DFT results

According to HSE06 hybrid DFT, TaLaCa2Se6 (space group R-3) has a calculated lowest direct bandgap of 1.383 eV.